* film of Ba3As14(010) [P21/c] on CaO2(001) [I4/mmm]: r2SCAN+rVV10 with HSE06 band edges VBO (film − the substrate) 2.36 eV, CBO (film − the substrate) -0.99 eV
* film of CoF2(100) [P42/mnm] on SnSe(100) [Pnma]: r2SCAN+rVV10 with HSE06 band edges VBO (film − the substrate) -3.32 eV, CBO (film − the substrate) 0.66 eV
* La2O3(0001) [P-3m1]/Al(100) [Fm-3m] junction: r2SCAN+rVV10 (remark: an idealized interface; this method failed its lab check) inverse interface capacitance 1/Ci (ions relaxed) 0.1 m²/F, ΔEOT (relaxed ions) 0.0 Å
* Fd-3m YRh2(110) on Immm Na2PtO2(011): r2SCAN+rVV10 shortest nearest-neighbor distance across the interface 2.16 Å, interface dipole (ID) 2.77 eV
* R3m BaTiO3(11-20) on F-43m InSb(110): r2SCAN+rVV10 ideal work of separation (W_sep) 0.60 J/m², shortest nearest-neighbor distance across the interface 2.13 Å, interface dipole (ID) -0.65 eV
* Ba3Rh on amorphous HfSiO4: r2SCAN (remark: a learned potential made the glass; this method failed a lab check: effective work function on HfO₂) effective work function of the metal on the dielectric 3.689 eV
* largely disordered PbRh electrode on a-HfO2, with 2 interfacial O atoms per nm²: r2SCAN (remark: a learned potential made the glass; this method failed its lab check) effective work function of the metal on the dielectric 5.036 eV
* film of Ba3P2O8(0001) [R-3m] on BiOBr(001) [P4/nmm]: r2SCAN+rVV10 with HSE06 band edges VBO (film − the substrate) 2.31 eV
* P63/mmc PtSb(10-10) on Fm-3m Li2O(111): r2SCAN+rVV10 with HSE06 band edges (remark: this method failed a lab check: a barrier's change between two metals on one substrate) Ec − EF at the interface 4.43 eV, EF − Ev at the interface 2.24 eV
* crystalline AgNi electrode on a-HfO2, with 4.5 interfacial O atoms per nm²: r2SCAN (remark: a learned potential made the glass; this method failed its lab check) effective work function of the metal on the dielectric 5.267 eV
* Cd(0001) on IrSi(011) (MnP structure): r2SCAN+rVV10 separation work 1.61 J/m², min(W_sep, 2γ_metal) 0.92 J/m², contact angle (CA) 0 °, interfacial spacing d 2.03 Å
* TmTl(100) [Pm-3m]/ErAs(100) [Fm-3m] junction: r2SCAN+rVV10 ideal work of separation (W_sep) 1.97 J/m², shortest nearest-neighbor distance across the interface 2.75 Å, contact potential across the interface -0.60 eV
* Pnnm RuAs2(101) on Fm-3m CoO(100): r2SCAN+rVV10 ideal work of separation (W_sep) 1.23 J/m², shortest nearest-neighbor distance across the interface 1.94 Å, interface dipole (ID) 0.92 eV
* Mo3Bi electrode on a-Al2O3: r2SCAN (remark: a learned potential made the glass; this method failed a lab check: effective work function on HfO₂) effective work function of the metal on the dielectric 4.198 eV
* LaPt5–GaN(0001) interface: r2SCAN energy per unit interface area 0.57 J/m²
* film of ZrO2(100) [P42/nmc] on Tm2O3(110) [Ia-3]: r2SCAN+rVV10 with HSE06 band edges (remark: 4f levels left out) VBO (film − the substrate) 0.14 eV, CBO (film − the substrate) 0.19 eV